{"compound": "Mo₂PtNiSi₄", "space_group": "Pm", "method": "DFT-PBEsol", "mean distance from the Mo site to its 10 nearest neighbours [Å]": 2.711}
{"compound": "Ba₄CaSn₅O₁₅", "space_group": "P4/mmm", "method": "MACE-MPA-0 (machine-learned potential)", "volume [Å³/atom]": 14.4}
{"compound": "BeCo₂O₃", "space_group": "Imm2", "method": "MACE-MPA-0 (machine-learned potential)", "remark": "not the ground state", "volume [Å³/atom]": 10.3}
{"compound": "ZrW₂TiSi₄", "space_group": "Pm", "method": "MACE-MPA-0 (machine-learned potential)", "remark": "doubtful: it relaxed to a cell whose proportions differ from the given one's by over 8%", "shear modulus (Hill average) [GPa]": 62.33, "Young's modulus (Hill average) [GPa]": 165.6}
{"compound": "Ru₂Co₂CuAl₃", "space_group": "P2/m", "method": "WC", "density of states within about 0.2 eV of the Fermi level [states/eV per atom]": 0.950}
{"compound": "CoPd₂Ni", "space_group": "P2/m", "method": "EAM (force field)", "remark": "without LO-TO splitting", "highest zone-center phonon frequency [cm-1]": 262}
{"compound": "TeSe2", "space_group": "P43212", "system": "-1% biaxial strain in the (110) plane", "method": "HSE03", "remark": "doubtful: the step to a band edge, which was taken from another method's bands, may not hold here", "computed smallest direct gap [eV]": 1.278}
{"compound": "Ta₂O₅ (tantalum pentoxide)", "space_group": "Cmmm", "method": "DFT-PBEsol", "mean electronic relative permittivity": 5.513, "long-wavelength refractive index (mean over directions)": 2.348, "lowest optical phonon at the zone centre (negative if imaginary) [cm⁻¹]": -35.32, "experimental value": "Ta2O5 (phase not stated): electronic permittivity = 4.84 (from refractive index squared), refractive index = 2.24 (single crystal, at 514.5 nm)"}